Computed values

## monoclinic tungsten molybdenum telluride WMoTe4 in No. 11, neutral interstitial O atom, 24-atom cell, from the pure elements
rVV10 results
formation energy: -0.74 eV